DFT results

Q: What does r2SCAN+SOC give for Ba₂InTe₄ (space group P2₁/m) (remark: doubtful)?
A: The density of states within about 0.4 eV of the Fermi level is 0.031 states/eV per atom.

Task: estimate the HSE06 hybrid DFT result for Hg substituting for Cd in cubic perovskite CsCdF3 (space group Pm-3m) (1 in 7) (remark: doubtful: it includes the strain energy of another functional's geometry).
Answer: substitution energy 2.5 eV